HSE06 run on wurtzite cadmium(II) sulfide, W substitutional on Cd (remark: a charge may not be stable; a further charge may be stable) finished: q_max (stable charge states) = 3 e